DFT results

| Crystal | Space group | System | Theory | Remark | Result | lab value |
|---|---|---|---|---|---|---|
| Zr2S | P63/mmc | - | DFT-HSE06 | - | D(E) averaged from about 0.2 eV below to about 0.2 eV above E_F 0.305 states/eV per atom | - |
| Fe2InSi | P4/mmm | - | MS-B86bl | - | D(E) averaged from about 0.2 eV below to about 0.2 eV above E_F 0.863 states/eV per atom; Fermi velocity averaged over the Fermi surface 2.516 10⁵ m/s; spin polarisation of the electronic states near the Fermi level -57.04 %; maximum local spin moment 0.453 μ_B | - |
| Pd8Cu | I4/mmm | - | vdW-DF3-opt1 | - | D(E) averaged from about 0.2 eV below to about 0.2 eV above E_F 1.640 states/eV per atom | - |
| Pt | R-3m | - | DFT (LDA) | - | D(E) averaged from about 0.2 eV below to about 0.2 eV above E_F 1.798 states/eV per atom; Fermi velocity averaged over the Fermi surface 3.582 10⁵ m/s; energy relative to fcc 41.65 meV/atom | - |
| hcp Li | - | - | PBEsol+U+SOC | - | D(E) averaged from about 0.2 eV below to about 0.2 eV above E_F 0.493 states/eV per atom | - |
| rutile WO2 | - | - | DFT-PBEsol | - | D(E) averaged from about 0.2 eV below to about 0.2 eV above E_F 0.289 states/eV per atom | - |
| FeCo3Pd3 | Imm2 | at a pressure of 8 GPa | DFT-PBEsol | - | D(E) averaged from about 0.2 eV below to about 0.2 eV above E_F 0.814 states/eV per atom; spin polarisation of the electronic states near the Fermi level -65.92 %; maximum local spin moment 2.756 μ_B | - |
| HfZrPtCo | F-43m | - | DFT-PBEsol | - | D(E) averaged from about 0.2 eV below to about 0.2 eV above E_F 1.039 states/eV per atom; Fermi velocity averaged over the Fermi surface 4.476 10⁵ m/s; G_H 27.43 GPa; Young's modulus (Voigt–Reuss–Hill average) 78.11 GPa; elastic tensor component C11 189.9 GPa; elastic tensor component C12 161.2 GPa | - |
| Pt2Ni | Cmcm | on the lattice of Ir2Ni | AM05 | - | D(E) averaged from about 0.2 eV below to about 0.2 eV above E_F 1.475 states/eV per atom; spin polarisation of the electronic states near the Fermi level -37.30 %; maximum local spin moment 0.659 μ_B | - |
| SrCaP4 | C2 | at a pressure of 1 GPa | DFT-HSE06 | doubtful: the k-mesh, or the interpolation on it, may be too coarse | D(E) averaged from about 0.2 eV below to about 0.2 eV above E_F 0.164 states/eV per atom | - |
| Ti3SnO | Pm-3m | - | DFT-r2SCAN | - | D(E) averaged from about 0.2 eV below to about 0.2 eV above E_F 0.737 states/eV per atom; spin polarisation of the electronic states near the Fermi level -10.12 %; maximum local spin moment 0.859 μ_B | - |
| W3Co2Al3 | P-62m | - | r²SCAN+rVV10 | - | D(E) averaged from about 0.2 eV below to about 0.2 eV above E_F 0.575 states/eV per atom | - |
| ScMnCu2 | P4/mmm | - | DFT-PBEsol | - | D(E) averaged from about 0.2 eV below to about 0.2 eV above E_F 0.796 states/eV per atom; Fermi velocity averaged over the Fermi surface 3.247 10⁵ m/s; spin polarisation of the electronic states near the Fermi level -73.39 %; maximum local spin moment 2.542 μ_B; magnetocrystalline anisotropy energy (positive for an easy axis) -0.037 meV/atom; magneto-crystalline anisotropy energy (MAE) per volume (positive values favour an easy axis) -0.431 MJ/m³ | - |
| Ca2RhPt3 | R-3m | - | DFT-r2SCAN | - | D(E) averaged from about 0.2 eV below to about 0.2 eV above E_F 0.366 states/eV per atom | - |
| MnCoSi | I4mm | - | WC | - | D(E) averaged from about 0.2 eV below to about 0.2 eV above E_F 0.625 states/eV per atom; Fermi velocity averaged over the Fermi surface 2.867 10⁵ m/s; spin polarisation of the electronic states near the Fermi level 60.59 %; maximum local spin moment 1.802 μ_B | MnCoSi (TiNiSi type, Pnma): ordered moment 3 μB (for Mn, approximate) |
| Co8Pt | I4/mmm | +1% [110] uniaxial strain, lateral dimensions fixed | DFT-PBEsol | - | D(E) averaged from about 0.2 eV below to about 0.2 eV above E_F 1.087 states/eV per atom; spin polarisation of the electronic states near the Fermi level -67.35 %; maximum local spin moment 1.669 μ_B; energy relative to the unstrained structure 1.045 meV/atom; uniaxial stress σ (positive in tension) 3.316 GPa | - |
| RhPt5 | P4/mmm | - | DFT-PBEsol | - | D(E) averaged from about 0.2 eV below to about 0.2 eV above E_F 1.777 states/eV per atom | - |
| Y2AsSb | P3m1 | at 3 GPa | AM05 | - | D(E) averaged from about 0.2 eV below to about 0.2 eV above E_F 0.178 states/eV per atom | - |
| Heusler MnIr2Ga | - | - | DFT (LDA) | - | D(E) averaged from about 0.2 eV below to about 0.2 eV above E_F 0.646 states/eV per atom; Fermi velocity averaged over the Fermi surface 2.540 10⁵ m/s; spin polarisation of the electronic states near the Fermi level 95.30 %; maximum local spin moment 3.219 μ_B | - |
| Nb2AlC MAX phase | P63/mmc | +3.6% uniaxial strain along [11-20] | AM05 | - | D(E) averaged from about 0.2 eV below to about 0.2 eV above E_F 0.408 states/eV per atom | - |
| NiPd5Si3 | I-4m2 | under uniaxial strain of -1.5% in the [100] direction | DFT-PBEsol | - | D(E) averaged from about 0.2 eV below to about 0.2 eV above E_F 0.508 states/eV per atom; energy relative to the unstrained structure 1.265 meV/atom; uniaxial stress σ (positive in tension) -0.326 GPa | - |
| Cu2IrAl3 | P4/mmm | - | v2-sregTM | - | D(E) averaged from about 0.2 eV below to about 0.2 eV above E_F 0.321 states/eV per atom | - |
| Zr6WSb2 | P-62m | - | DFT-PBEsol | - | D(E) averaged from about 0.2 eV below to about 0.2 eV above E_F 0.743 states/eV per atom; G_H 50.58 GPa; Young's modulus (Voigt–Reuss–Hill average) 133.2 GPa; elastic tensor component C11 184.2 GPa; elastic tensor component C12 112.2 GPa; elastic tensor component C13 86.42 GPa | - |
| Sn2GeTe6 | R-3 | - | optPBE-vdW | doubtful | D(E) averaged from about 0.2 eV below to about 0.2 eV above E_F 0.596 states/eV per atom | - |